Simulation summary

* TaMo3 (P4/nmm), (001) surface, 12.7 Å film: DFT-HSE06 (remark: doubtful: it includes the strain energy of another functional's geometry) surface formation energy 4.4 J/m^2
* Co11Pd3Ni2 (Pm, monoclinic), neutral nickel vacancy (next to 10 Co, 1 Ni and 1 Pd), 32-atom cell, from the pure elements: DFT-r2SCAN E_form 1.7 eV
* Zn8SeTe7 (P3m1), neutral Zn vacancy (site 3 of 8), 48-atom cell: DD-RSH-CAM (remark: doubtful: the moment doesn't fit the electron count, so bands are partly filled on this k-mesh) calculated largest eigenvalue gap in the neighborhood of the Fermi level 1.435 eV, calculated electronic gap between occupied and empty levels 0.000 eV, total magnetization of the cell 1 Bohr magnetons, maximum spin magnetic moment on a single atom 0.170 Bohr magnetons
* La2ZnPtO6 (R-3), (11-20) surface, 11.4 Å film: WC electron affinity (EA) 4.6 eV